Calculated properties

Compound  Symmetry  System  Theory  Remark  Result
S-substituted polar orthorhombic Hf₀.₅Zr₀.₅O₂ (Pca2_1) with S on 1.56% of the anion sites  -  no applied stress, random alloy modelled by one Hf₁₆Zr₁₆O₆₃S SQS, single-domain, axis convention: 1 the longest axis, 3 parallel to P on the fluorite-referenced branch  LDA  not checked against measurements  elastic stiffness coefficient c44 (Voigt notation) 88 GPa; elastic stiffness coefficient c55 (Voigt notation) 97 GPa; elastic stiffness coefficient c66 (Voigt notation) 133 GPa
first transition state for cleavage of the Si–O bond in the SiO₂ cluster model Si(OH)F₂-OSi(OH)₃ by H₂F₃⁻ in aqueous solution  -  3 further explicit waters, etchant at 1 mol/L, associative path; at this point: Si-F forms  ωB97M-V/SMD//B3LYP-D4  -  WBI(Si–O_leaving) 0.73; IAO-derived charge of the silicon center 2.03 e; IAO atomic charge on the departing O atom -1.02 e; WBI(Si–F, forming) 0.19
porous carbon-doped oxide (SiCOH) with a methyl-to-silicon ratio of 2:3 (Si₂₇C₁₈O₄₅H₅₄ supercell)  -  one NO molecule, guest in the most stable position of one cell, its centre 2.9 Å from the nearest atom of the empty glass, nearest guest–host pair O–H at 2.90 Å  PBE0-D3(BJ) on r²SCAN+rVV10 geometries  not checked against measurements; the glass is a bond-switching model; the search can miss sites where the gas takes an electron or reacts  insertion energy (from the gas phase, negative when bound) -0.20 eV
thermal ALD of ZrSi2 on Si-terminated ZrSi2(021) (axes c < a < b) from Zr(CH3)2Cp2, then SiH3N(CH3)2  -  doses: 10 Pa for 2 s then 100 Pa for 10 s, with 5 s purges  a mean-field microkinetic model on rev-vdW-DF2 (worse than guessing on published processes)  this model missed its lab check; the model has no sink for the precursor's carbon, so any that stays limits growth; saturation is unsure, as dense layers rebuild the surface; no growth of ZrSi2, with solid C favoured; that may be false, as this functional puts deposition too far uphill  net Si loading per cycle at T = 400 °C 0.00 atoms/nm²; net Zr loading per cycle at T = 400 °C 0.00 atoms/nm²
a-Zn₂SiO₄  -  reaction Si-O + H2 → Si-H + H-O of one molecule with one Si-O bond, attack at Si with 4 O nearest neighbors, breaking a typical 1.61 Å bond to O, which has 1 Si and 2 Zn neighbors and bond angles of 118° and 148° with that bond  r²SCAN+rVV10  a learned potential made the glass; reducing the cations instead may be far more favourable; the highest of 2 saddles; the attacked bond doesn't fully break; a higher saddle may lie on the way  calculated gamma-point energy gap of the simulation cell at the TS geometry 2.53 eV
first transition state in the aqueous oxidation of the Si-Ge bond of SiH2(OH)-GeH3 (a cluster model of SiGe) by H2O2 with NH3  -  3 further explicit waters, etchant at 1 mol/L, its parts already together, multistep oxidation; at this point: Si-O forms and H transfer  ωB97M-V/SMD//B3LYP-D4  -  WBI(Si–Ge_leaving) 0.94; IAO-derived charge of the silicon center 0.90 e; IAO atomic charge on the departing Ge atom 0.15 e; WBI(Si–O, forming) 0.17
AlN  P6₃mc, no. 186  cleavage through a sheet of Bi on N sites in the (10-10) plane, B4 structure, planar density of bismuth atoms 1.62/nm², equivalent to 1 in 4 primitive cells of the plane, zero net cell charge, atomic layers 1.79 Å apart at the cleavage plane, each half ending in Al and N  r2SCAN  -  rigid separation energy in the large-separation limit 4.928 J/m^2
NbB₂  P6/mmm, no. 191  vacancy-mediated palladium diffusion, substitutional on the Nb site, paired with V_Nb  optB86b-vdW on r²SCAN geometries  not checked against measurements; an upper bound; activation energies built on it missed their lab check  migration energy in the (001) plane 4.90 eV; upper bound on the barrier to 3D long-range migration, Em 7.82 eV; highest saddle-point energy for solute jumps, relative to the most stable solute–vacancy pair 0.65 eV
a-In–Ga–Zn–O with cation ratio In:Ga:Zn = 3:2:1  -  O atom (bonded to 1 In, 1 Ga and 1 Zn; 3.71 Å from the defect) at interstitial H (charge -1; as a hydroxyl; nearest metals In at 2.6 Å, In at 2.6 Å, Ga at 2.7 Å, In at 2.7 Å and Ga at 3.0 Å)  r2SCAN  such values missed their lab check; a learned potential made the glass; it may ionize in a larger cell; metals trap two of the electrons, and in HSE06 such forms are almost never as stable as charge +1; the sign means little, as η is near 1  C_Q(¹⁷O) 3.34 MHz; EFG tensor asymmetry 0.99
clean Ge(100)-p(2×2) with buckled dimers  -  surface Ge atom (bonded to 3 Ge, and to Si of the adsorbate; 0.3 Å below the adsorbate-free surface's top heavy atom; one of 3 alike) beside the adsorbed product of the step SiCl3* → SiCl2* + Cl* (earlier: Si2Cl6 dissociates at its bond to SiCl3; SiCl3 = trichlorosilyl), 0.78 nm⁻² coverage  PBEsol ΔSCF on r²SCAN+rVV10 geometries  its lab check passed, but had no case like this; a 3p hole stands in for the 3d one; the product may have lower forms  EB(Ge 3d5/2) (adsorbate-free surface E_vac = 0, calibrated to one experimental line) 33.77 eV; Ge 3d5/2 binding energy shift relative to the substrate peak -0.05 eV
non-crystalline Ga-Zn oxide of metal composition Ga:Zn = 5:1  -  O atom (bonded to 3 Ga at 1.82 to 2.19 Å), sample 6, generated by quenching, no defect introduced  LAK on r²SCAN geometries  such values missed their lab check; a learned potential made the glass  C_Q(¹⁷O) 3.71 MHz
α-Al2O3  R-3c  Ta on Al's site, neutral, 2 unpaired electrons, 1e20 defects/cm³, averaged over directions  HSE06 (partly with r²SCAN force constants) + T-matrix and Boltzmann transport  the same calculation in r2SCAN missed its lab check; leaves out scattering by the defect's spin or reorientation; may not be converged in the phonon mesh; the force constants are rough  drop in κ_lat at T = 300 K 36 %; excess thermal resistivity at 300 K 15 m K/kW